DFT results

SrPbBr$_{4}$ in P4/mmm, tetragonal / DFT-r2SCAN / conduction-band effective mass 0.38 m_e
ordered Cs$_{0.5}$Na$_{0.5}$CdSb in P$\bar{3}$m1, trigonal / SevenNet-l3i5 (machine-learned potential) (remark: without LO-TO splitting) / highest Γ-point phonon frequency 128 cm^-1
YHOSe in P2$_{1}$/m, monoclinic, -1.5% isotropic strain within the (001) plane / DFT-PBEsol / cell volume per atom 16.0 Å3/atom
CaTi$_{2}$O$_{5}$ in C2, monoclinic / Hartree-Fock / cell volume per atom 12.0 Å3/atom